DFT results

When sulfur on the fluorine site in trigonal Sr2CN2F2 in P-3m1 (1 in 8) is calculated with DD-PBE0, the calculated largest energy gap near the Fermi level is 3.667 eV, the calculated E_LUMO − E_HOMO is 2.643 eV, the M_tot per cell is 1 μB and the highest spin moment of any atom is 0.695 μB.